Computed values

Within Stillinger-Weber (force field), Cd7S4TeSe2 (Cm) is found to have a shear modulus (Hill average) of 33.95 GPa, a Young's modulus (Hill average) of 84.69 GPa, a highest zone-centre vibration of the computed cell of 369.5 cm⁻¹, an energy of mixing from Cd7S4Se3 and Cd7S4Te3 in the Imm2 structure of 2.748 meV/atom, a Poisson's ratio (Hill average) of 0.247 and a longitudinal speed of sound in a polycrystal of 4.364 km/s.